## α-cristobalite SiO2 (101) with silanol number α_OH = 4.9 nm⁻² (single silanols), surface O atom (bonded to H and Si, and to Al of the adsorbate; donating an H bond to Cl; 0.3 Å above the adsorbate-free surface's top heavy atom) beside intact adsorbed [AlMe2Cl]2, adsorption density 0.61 nm⁻²
r2SCAN ΔSCF on r2SCAN+rVV10 geometries results
remark: its lab check passed, but had no case like this; partly dissociated, with a bond stretched by over 18%
O 1s binding energy (referenced to the vacuum level of the adsorbate-free surface, calibrated to one measured line): 539.37 eV
O 1s core-level shift with respect to the substrate line: 1.40 eV
initial-state contribution to the O 1s core-level shift relative to the substrate peak: 1.41 eV
relaxation contribution to the O 1s chemical shift with respect to the substrate peak: -0.01 eV

## pristine bixbyite-type In2O3(111), surface O atom (bonded to In, and to W of the adsorbate; 1.0 Å above the adsorbate-free surface's top heavy atom) beside reacted WF6 (split into F5W (on In and O) and F (on In)), adsorption density 0.56 nm⁻²
HSE06 ΔSCF on r2SCAN+rVV10 geometries results
remark: its lab check passed, but had no case like this; other products may be lower; less sure, as electrons probably drifted into a level that the hole pulls down
O 1s binding energy (referenced to the vacuum level of the adsorbate-free surface, calibrated to one measured line): 537.17 eV
O 1s core-level shift with respect to the substrate line: 2.27 eV

## OH-terminated m-ZrO2(001) (7.5 bridging OH nm⁻²), surface O atom (bonded to H and 2 Zr, and to Ta of the adsorbate; 0.1 Å above the adsorbate-free surface's top heavy atom) beside the adsorbed product of the step O-H* + Ta(NtBu)(NEt2)3 → O-Ta(NtBu)(NEt2)2* + HNEt2, adsorption density 0.93 nm⁻²
HSE06 ΔSCF on r2SCAN+rVV10 geometries results
remark: its lab check passed, but had no case like this; the product may have lower forms
O 1s binding energy (referenced to the vacuum level of the adsorbate-free surface, calibrated to one measured line): 537.06 eV
O 1s core-level shift with respect to the substrate line: 2.01 eV

## AlN(0001) with OH (θ = 3/4) and H2O (θ = 1/4) coadsorbed on separate top-layer Al atoms, surface O atom (bonded to 2 H and Al; donating 2 H bonds to O; level with the adsorbate-free surface's top heavy atom; O-Al 1.79 Å) beside reacted acetic acid (split into C2H3O2 (on Al) and H (on O)), adsorption density 1.00 nm⁻²
HSE06 ΔSCF on r2SCAN+rVV10 geometries results
remark: its lab check passed, but had no case like this; the slab has an unscreened polarization field; the surface is metastable, as it has a lower form; the slab's own field lowers the top's lines by roughly 0.55 eV against the substrate's; other products may be lower
O 1s binding energy (referenced to the vacuum level of the adsorbate-free surface, calibrated to one measured line): 537.11 eV

## hydroxylated α-Al2O3(0001) surface with 15.3 bridging OH groups per nm², O atom (in a molecule with no bond to the surface; bonded to C and Si; accepting an H bond from O; one of 3 alike) of intact adsorbed SiPh(OMe)3, adsorption density 0.73 nm⁻²
r2SCAN ΔSCF on r2SCAN+rVV10 geometries results
remark: its lab check passed, but had no case like this
O 1s binding energy (referenced to the vacuum level of the adsorbate-free surface, calibrated to one measured line): 537.46 eV
O 1s core-level shift with respect to the substrate line: 3.22 eV
initial-state contribution to the O 1s core-level shift relative to the substrate peak: 2.56 eV
relaxation contribution to the O 1s chemical shift with respect to the substrate peak: 0.66 eV

## pristine monoclinic HfO2(001), surface O atom (bonded to 2 Hf, and to N of the adsorbate; 0.3 Å below the adsorbate-free surface's top heavy atom) beside intact adsorbed N2O, adsorption density 0.95 nm⁻²
PBEsol ΔSCF on r2SCAN+rVV10 geometries results
remark: its lab check passed, but had no case like this; the surface is metastable, as it has a lower form
O 1s binding energy (referenced to the vacuum level of the adsorbate-free surface, calibrated to one measured line): 538.13 eV
O 1s core-level shift with respect to the substrate line: 1.95 eV

## a-InGaZnO4 functionalized with OH at 6.9 groups/nm², surface O atom (bonded to Ga, and to Si of the adsorbate; 0.4 Å below the adsorbate-free surface's top heavy atom; one of 2 alike) beside the adsorbed product of the step O-H* + O-SiCl3* → (O)2SiCl2* + HCl (earlier: SiCl4 binds at O-H and loses Cl as HCl), adsorption density 0.86 nm⁻²
PBEsol ΔSCF on r2SCAN+rVV10 geometries results
remark: its lab check passed, but had no case like this; one small patch, and a learned potential made the glass; the surface is metastable, as it has a lower form; the product may have lower forms
O 1s binding energy (referenced to the vacuum level of the adsorbate-free surface, calibrated to one measured line): 536.04 eV
O 1s core-level shift with respect to the substrate line: 1.39 eV

## bare diamond(100), with symmetric dimers (2×1), O atom (bonded to Mo, and to C of the surface) of intact adsorbed MoO2Cl2, coverage 0.99 per nm²
HSE06 ΔSCF on r2SCAN+rVV10 geometries results
remark: its lab check passed, but had no case like this; partly dissociated, with a bond stretched by over 18%
O 1s binding energy (referenced to the vacuum level of the adsorbate-free surface, calibrated to one measured line): 536.97 eV

## monoclinic ZrO2(010) between TiN(001) electrodes with 5.5 more O per nm², O atom (bonded to 1 Mg at 1.99 Å and 2 Zr at 2.00 to 2.05 Å; bonded to the added Mg; 4.2 Å into the monoclinic ZrO2(010) from the electrode's outer plane) at Mg on Zr's site (3.2 Å into the monoclinic ZrO2(010) from the electrode's outer plane) in a stack
LAK ΔSCF on r2SCAN geometries results
remark: atoms' shifts narrowly missed their lab check; one small model of the interface; includes a wider rearrangement of the stack; the oxide's binding energies are probably too high
O 1s XPS peak position in binding energy (E_F = 0, calibrated to one measured peak): 529.85 eV

## pristine GaAs(110), O atom (in CH3O; bonded to C, and to Ga of the surface) of the adsorbed product of the step MeOH → OMe* + H* (MeOH dissociates at a bond to H), adsorption density 0.74 nm⁻²
PBEsol ΔSCF on r2SCAN+rVV10 geometries results
remark: its lab check passed, but had no case like this; the product may have lower forms
O 1s binding energy (referenced to the vacuum level of the adsorbate-free surface, calibrated to one measured line): 535.28 eV

## β-Si3N4(10-10) (4.5 NH2/nm², 4.5 NH/nm²), O atom (in CHO2; bonded to C; accepting an H bond from N) of the adsorbed product of the step NH2* + HCOOH → O2CH* + NH3, adsorption density 0.76 nm⁻²
HSE06 ΔSCF on r2SCAN+rVV10 geometries results
remark: its lab check passed, but had no case like this; the product may have lower forms; less sure, as electrons probably drifted into a level that the hole pulls down
O 1s binding energy (referenced to the vacuum level of the adsorbate-free surface, calibrated to one measured line): 536.63 eV

## clean Pt(111) surface, O atom (bonded to C, and to Pt of the surface; accepting an H bond from O) of intact adsorbed hexafluoroacetylacetone (enol), adsorption density 0.94 nm⁻²
r2SCAN ΔSCF on r2SCAN+rVV10 geometries results
remark: its lab check passed, but had no case like this
BE(O 1s) relative to the Fermi edge with single-line experimental calibration: 530.22 eV

## clean Ir(111) surface, O atom (bonded to 3 Ir of the surface; one of 2 alike) of the adsorbed product of the step O2 → O* + O* (O2 dissociates at its O-O bond), adsorption density 0.98 nm⁻²
PBEsol ΔSCF on r2SCAN+rVV10 geometries results
remark: the product may have lower forms
BE(O 1s) relative to the Fermi edge with single-line experimental calibration: 530.45 eV

## OH-terminated β-Ga2O3(010) with 5.8 terminal and 5.8 bridging hydroxyls per nm², surface O atom (bonded to 2 Ga, and to Al of the adsorbate; 1.8 Å below the adsorbate-free surface's top heavy atom) beside the adsorbed product of the step O-H* + AlCl3 → O-AlCl2* + HCl, adsorption density 0.73 nm⁻²
HSE06 ΔSCF on r2SCAN+rVV10 geometries results
remark: its lab check passed, but had no case like this; the product may have lower forms
O 1s binding energy (referenced to the vacuum level of the adsorbate-free surface, calibrated to one measured line): 535.74 eV
O 1s core-level shift with respect to the substrate line: -0.02 eV

## Si0.5Ge0.5(100)-(2×1), with one Cl on each dimer atom, O atom (bonded to 2 Si of the surface) of reacted N2O (split into N2 (with no bond to the surface) and O (on Si)), coverage 0.82 per nm²
r2SCAN ΔSCF on r2SCAN+rVV10 geometries results
remark: one random arrangement of the alloy; other products may be lower
O 1s binding energy (referenced to the vacuum level of the adsorbate-free surface, calibrated to one measured line): 537.17 eV

## a-Ta2O5 functionalized with OH at 4.7 groups/nm², surface O atom (bonded to H and Ta, and to Hf of the adsorbate; level with the adsorbate-free surface's top heavy atom) beside reacted Hf(NMe2)4 (turned into C8H26HfN4 (with H2 from the slab, on O)), adsorption density 0.79 nm⁻²
HSE06 ΔSCF on r2SCAN+rVV10 geometries results
remark: its lab check passed, but had no case like this; one small patch, and a learned potential made the glass; the surface is metastable, as it has a lower form; other products may be lower
O 1s binding energy (referenced to the vacuum level of the adsorbate-free surface, calibrated to one measured line): 537.01 eV
O 1s core-level shift with respect to the substrate line: 1.69 eV

## bare Al(111), O atom (bonded to H and C, and to Al of the surface) of intact adsorbed iPrOH, coverage 0.91 per nm²
RPBE ΔSCF on r2SCAN+rVV10 geometries results
remark: its lab check passed, but had no case like this
BE(O 1s) relative to the Fermi edge with single-line experimental calibration: 533.97 eV

## pristine MgO(100), surface O atom (bonded to 4 Mg, and to C of the adsorbate; 0.5 Å above the adsorbate-free surface's top heavy atom) beside intact adsorbed hexafluoroacetylacetone (enol), adsorption density 0.71 nm⁻²
HSE06 ΔSCF on r2SCAN+rVV10 geometries results
remark: its lab check passed, but had no case like this; at best metastable, as a reacted form is lower; a bond of the surface opens
O 1s binding energy (referenced to the vacuum level of the adsorbate-free surface, calibrated to one measured line): 536.07 eV
O 1s core-level shift with respect to the substrate line: 2.38 eV

## clean Ru(0001) surface, O atom (bonded to C, and to Ru of the surface; one of 4 alike) of intact adsorbed dicobalt hexacarbonyl tert-butylacetylene, adsorption density 0.63 nm⁻²
r2SCAN ΔSCF on r2SCAN+rVV10 geometries results
remark: its lab check passed, but had no case like this; partly dissociated, with a bond stretched by over 18%
BE(O 1s) relative to the Fermi edge with single-line experimental calibration: 530.73 eV

## clean (0001) surface of hexagonal La2O3, surface O atom (bonded to 3 La, and to Si of the adsorbate; 0.4 Å above the adsorbate-free surface's top heavy atom) beside reacted SiMe3Cl (split into C3H9Si (on O) and Cl (on La)), adsorption density 0.83 nm⁻²
HSE06 ΔSCF on r2SCAN+rVV10 geometries results
remark: its lab check passed, but had no case like this; other products may be lower; a little less sure, as it converged slowly
O 1s binding energy (referenced to the vacuum level of the adsorbate-free surface, calibrated to one measured line): 535.25 eV

## hydroxyl-covered wurtzite-type ZnO(0001) bearing 5.6 bridge-bonded OH groups per square nanometer, O atom (in C4H10AlO; bonded to C and Al, and to Zn of the surface) of the adsorbed product of the step O-H* + AlMe2(OiPr) → O-AlMe(OiPr)* + CH4, adsorption density 0.92 nm⁻²
HSE06 ΔSCF on r2SCAN+rVV10 geometries results
remark: its lab check passed, but had no case like this; the slab has an unscreened polarization field; the slab's own field lowers the top's lines by roughly 0.2 eV against the substrate's; the product may have lower forms
O 1s binding energy (referenced to the vacuum level of the adsorbate-free surface, calibrated to one measured line): 534.69 eV
O 1s core-level shift with respect to the substrate line: 1.58 eV

## GaN(0001) with OH (θ = 3/4) and H2O (θ = 1/4) coadsorbed on separate top-layer Ga atoms, surface O atom (bonded to 2 H and Ga; donating 2 H bonds to O; level with the adsorbate-free surface's top heavy atom; one of 2 alike) beside the adsorbed product of the step O-H* + ZnEt2 → O-ZnEt* + C2H6, adsorption density 0.95 nm⁻²
r2SCAN ΔSCF on r2SCAN+rVV10 geometries results
remark: its lab check passed, but had no case like this; the slab has an unscreened polarization field; the surface is metastable, as it has a lower form; the slab's own field lowers the top's lines by roughly 0.2 eV against the substrate's; the product may have lower forms
O 1s binding energy (referenced to the vacuum level of the adsorbate-free surface, calibrated to one measured line): 538.20 eV

## monoclinic HfO2(010) between TiN(001) electrodes, O atom (bonded to 1 Si at 1.68 Å, 2 Hf at 2.18 to 2.26 Å and 1 Ti at 2.34 Å; bonded to the added Si; 2.3 Å into the monoclinic HfO2(010) from the electrode's outer plane) at Si on Hf's site (3.1 Å into the monoclinic HfO2(010) from the electrode's outer plane) in a stack
r2SCAN ΔSCF results
remark: atoms' shifts narrowly missed their lab check; one small model of the interface; the stack has a lower, rebuilt form; includes a wider rearrangement of the stack; the oxide's binding energies are probably too high
O 1s XPS peak position in binding energy (E_F = 0, calibrated to one measured peak): 532.80 eV

## hydroxylated anatase TiO2(001), with 4.7 terminal OH per nm², surface O atom (bonded to 2 Ti, and to Hf of the adsorbate; 1.1 Å below the adsorbate-free surface's top heavy atom) beside intact adsorbed HfCl4, coverage 0.78 per nm²
PBEsol ΔSCF on r2SCAN+rVV10 geometries results
remark: its lab check passed, but had no case like this; the real surface's full reconstruction is left out
O 1s binding energy (referenced to the vacuum level of the adsorbate-free surface, calibrated to one measured line): 535.90 eV
O 1s core-level shift with respect to the substrate line: 0.21 eV

## (2×1)-reconstructed Si(100) surface with each dimer atom capped by one F, O atom (in CO2; bonded to C) of reacted CO2 (inserted into a surface Si-Si bond), adsorption density 0.85 nm⁻²
HSE06 ΔSCF on r2SCAN+rVV10 geometries results
remark: other products may be lower; less sure, as electrons probably drifted into a level that the hole pulls down
O 1s binding energy (referenced to the vacuum level of the adsorbate-free surface, calibrated to one measured line): 537.30 eV

## Mo(110)-(2×1) with 0.5 ML of O in threefold hollow sites, O atom (in C9H21O3Ti; bonded to C and Ti; one of 2 alike) of reacted Ti(OiPr)4 (split into C9H21O3Ti (on Mo and O) and C3H7O (on Mo)), adsorption density 0.55 nm⁻²
r2SCAN ΔSCF on r2SCAN+rVV10 geometries results
remark: its lab check passed, but had no case like this; other products may be lower
BE(O 1s) relative to the Fermi edge with single-line experimental calibration: 530.92 eV

## amorphous SiO2 between Ru(0001) electrodes with 1.1 more O per nm², O atom (bonded to 1 Si at 1.66 Å, 1 Al at 1.88 Å and 1 Ru at 2.20 Å; bonded to the added Al; 1.6 Å into the amorphous SiO2 from the electrode's outer plane) at Al on Ru's site (in the electrode's outer plane) in a stack
LAK ΔSCF on r2SCAN geometries results
remark: atoms' shifts narrowly missed their lab check; one small model of the interface; the oxide's binding energies are probably too high
O 1s XPS peak position in binding energy (E_F = 0, calibrated to one measured peak): 530.77 eV